We ran GW (G₀W₀@PBE) on PbGeO₂ (space group Cmc2₁) and found that its calculated min. direct gap is 2.026 eV.

We ran vdW-DF-C09 on ordered Sn₀.₂₅Ge₀.₅Si₀.₂₅O₂ (space group Imm2) and found that its calculated min. direct gap is 1.655 eV.

We ran HSE06 hybrid DFT on ordered Cs₀.₅K₀.₅Cl (space group Cmcm) and found that its calculated min. direct gap is 5.734 eV.

Experiment gives AlP (F-43m) a smallest direct gap of 3.62 eV (zincblende, 300 K, excitonic gap, photoluminescence). When zinc-blende AlP is calculated with TASK, the calculated min. direct gap is 4.785 eV.